First-principles data

compound & space group & case & functional & calculated smallest direct gap [eV] \\
\hline
trigonal Cd₅ZnS₅Se & P3m1 & at 1.5 GPa & PW91 & 0.692 \\